Task: estimate the PET-OMAD-S (machine-learned potential) result for RhAuCu4 in Pmmm (-1.5% biaxial strain in the (001) plane).
Answer: volume 12.6 Å^3/atom